Calculated properties

Crystal; Space group; Case; Method; Remark; Arrhenius activation energy at 300 °C of the net-transport (not tracer) diffusivity of W (in the basal plane) [eV]; Log10 of the net-transport (not tracer) diffusivity of W in cm²/s at 100 °C (in the basal plane); Log10 of the net-transport (not tracer) diffusivity of W in cm²/s at 300 °C (in the basal plane); Log10 of the net-transport (not tracer) diffusivity of W in cm²/s at 400 °C (in the basal plane)
Al5W; P6322; 0.2 at.% excess Al; RPBE + transition-state theory with r2SCAN vibrations; "the same calculation in r2SCAN missed its lab check on diffusion in compounds; a lower path may exist"; 4.66; -65.1; -43.2; -37.1